Simulation summary

1. TaTiMo₂ (Cmm2): GGA-PBEsol density 10.90 g/cm³, mean distance to the nearest neighbour 2.684 Å, lattice constant a 3.172 Å, lattice constant b 4.554 Å, lattice constant c 8.872 Å, mean distance from the Ti site to its 14 nearest neighbours 2.947 Å